PET-MAD-S 1.6 (machine-learned potential) run on AgAlSe2 in P3m1 finished: E_f = -0.65 eV atom⁻¹
r2SCAN+rVV10 run on Ni2AuAgPb4 in P2/m (remark: doubtful) finished: density of states within about 0.2 eV of the Fermi energy = 0.554 states/eV per atom
AM05 run on CaPt2ZnGe in P4/nmm finished: E_f = -0.73 eV atom⁻¹
DFT-PBEsol run on Sr4Te3S in Pm-3m, -1% strain applied along the [001] axis finished: strain energy E_s = 1.054 meV/atom, uniaxial stress σ (positive in tension) = -0.955 GPa